At the HSE06-D3(BJ)//r2SCAN+rVV10 level, the reaction [C4H10O2Si]H* + MoCl5 → [C4H10O2Si]MoCl4* + HCl at a full inhibitor layer of butyltrihydroxysilane (bound by Si(nBu)(OH)3 + H* → SiC4H11O2* + H2O; 2.8 per nm²) on a-SiO2 slab with 4.1 surface OH per nm² (1.45 nm² supercell) (remark: not checked against measurements; one patch of a glass that a learned potential made; the slab has a lower form) shows a ΔE_rxn (separated reactants → adsorbed products) of -0.66 eV. At the rev-vdW-DF2//r2SCAN+rVV10 level, the reaction AlH3(NMe3) → AlH2(NMe3)* + H* (AlH3(NMe3) = trihydrido(trimethylamine)aluminium) at a full inhibitor layer of aniline (bound by aniline → C6H6N* + ½ H2; 1.9 per nm²) on Ru(0001) (clean surface) (1.57 nm² supercell) (remark: not checked against measurements; no path to this product was searched) shows a ΔE_rxn (separated reactants → adsorbed products) of -3.17 eV. According to rev-vdW-DF2//r2SCAN+rVV10, the reaction [I]* + HfCl4 → Cl* + [I]HfCl3* at a full inhibitor layer of iodoethane (bound by EtI → C2H5* + I*; 1.7 per nm²), less one molecule per cell, on a-HfO2 slab with 6.7 surface OH per nm² (1.19 nm² supercell) (remark: not checked against measurements; in the adsorbed product the ligand only bridges to the surface; one patch of a glass that a learned potential made) has a ΔE_rxn (separated reactants → adsorbed products) of -1.43 eV. According to RPBE//rev-vdW-DF2, *CF3CO → *CF2CO + *F over Rh(211) (remark: not checked against measurements) has a ΔE_rxn (species adsorbed separately) of -0.32 eV. According to optB88-vdW//rev-vdW-DF2, cyclo[C(CH2CH3)(SiH3)CHCHCHCH]* → cyclo[C(CH2CH3)(SiH2)CHCHCHCH]* + H* on Si-terminated IrSi(011) (b < a < c) (remark: not checked against measurements) has a ΔE_rxn (species adsorbed separately) of -1.20 eV. At the optB88-vdW//rev-vdW-DF2 level, CH3CH2CH2(a) → CH3CHCH2(a) + H(a) on the Si-terminated (112) face of the tetragonal polymorph of MoSi2 (remark: not checked against measurements) shows a ΔE_rxn (species adsorbed separately) of 0.27 eV. At the optB88-vdW//rev-vdW-DF2 level, the reaction Sc(Me-amd)3* + H* → Sc(Me-amd)2* + HMe-amd* on Al/Sc-terminated Al3Sc(111) (HMe-amd: N,N'-dimethylacetamidine, Me-amd: N,N'-dimethylacetamidinate) (remark: this method puts whole depositions too far uphill) shows a ΔE_rxn (species adsorbed separately) of 0.32 eV. According to optB88-vdW//rev-vdW-DF2, CH3CN* + O* → CH2CN* + OH* on Co(0001) (remark: not checked against measurements) has a ΔE_rxn (species adsorbed separately) of 0.74 eV. According to r2SCAN+rVV10//rev-vdW-DF2, the surface reaction Si2_ads → 2 Si_ads at the Al/Co-terminated (110) surface of CoAl (remark: not checked against measurements; the slab's lower magnetic state isn't used) has a ΔE_rxn (species adsorbed separately) of -0.11 eV. At the rev-vdW-DF2 on r2SCAN+rVV10 geometries level, the reaction Si-O + HBr → Si-Br + H-O of one molecule with one Si-O bond in amorphous Si2N2O (at one 1.64 Å bond picked as typical, with the attacked Si bonded to 1 O and 3 N, and the leaving O to 2 Si at an angle of 126° to the bond) (remark: the same calculation in r2SCAN+rVV10 missed its lab check on reaction energies; a learned potential made the glass; other bonds change too) shows a reaction energy relative to the gas-phase molecule and the pristine glass (negative = exothermic) of 1.34 eV. At the r2SCAN+rVV10//rev-vdW-DF2 level, the reaction Pt(MeCp)(CH3)3* → Pt(cyclo[C(CH2)CHCHCHCH])(CH3)3* + H* on Si-terminated PtSi(011) (axes b < a < c) (remark: this method puts whole depositions too far uphill; a pose with a barely broken bond is lower) shows a ΔE_rxn (species adsorbed separately) of -1.14 eV. According to RPBE//rev-vdW-DF2, Mo(110): cyclo[CH(O)CH2CH2CHCHCH]* → cyclo[CH(O)CH2CHCHCHCH]* + H* (remark: not checked against measurements) has a ΔE_rxn (species adsorbed separately) of -0.40 eV. At the optB88-vdW//r2SCAN+rVV10 level, the reaction Ru(C6H6)(chd) → Ru(C6H6)* + chd (Ru(C6H6)(chd) = (benzene)(1,3-cyclohexadiene)ruthenium) on AlN(0001) slab in which three of every four top aluminum atoms carry NH2 and the fourth carries NH3 (1.00 nm² supercell) (remark: not checked against measurements; the polar slab has an unscreened field) shows a ΔE_rxn (separated reactants → adsorbed products) of 1.42 eV, an overall reaction energy, separated reactants to separated products of 2.22 eV and a ΔE_des (gaseous product) of 0.80 eV. According to optB88-vdW//r2SCAN+rVV10, the reaction [C5H7O2]* + HfI4 → I* + [C5H7O2]HfI3 at a full inhibitor layer of acetylacetone (enol) (bound by Hacac + NH2* → C5H7O2* + NH3; 3.4 per nm²) on amorphous Si3N4 with 4.3 NH2 and 4.3 NH per nm² (1.16 nm² cell) (remark: not checked against measurements; its edge-sharing tetrahedra may be unusually reactive; one patch of a glass that a learned potential made; the slab has a lower form) has a ΔE_rxn (separated reactants → adsorbed products) of -0.75 eV and an overall reaction energy, separated reactants to separated products of -0.27 eV. At the rev-vdW-DF2//r2SCAN+rVV10 level, the reaction SiH2(g) → SiH2* (addition to dangling bonds; the Si atom bridges the two sites) at the two atoms of the upper terrace's last dimer (bare Si and bare Si) on clean stepped Si(001)-2×1 with rebonded SB steps (4.73 nm² surface cell) (remark: not checked against measurements; a structure isn't fully relaxed; the steps were kept buckled, though a level form with spins is lower in some methods) shows a reaction energy relative to the separated reactants of -3.29 eV. At the rev-vdW-DF2//r2SCAN+rVV10 level, the etch step *NbCl2 + *Cl → NbCl3(g) (the Nb is an adatom, and takes Cl from the terrace) on (110) surface of niobium carrying 4.9 Cl per nm² on the terrace (1.23 nm² surface cell) (remark: not checked against measurements) shows a reaction energy excluding product desorption of 0.13 eV.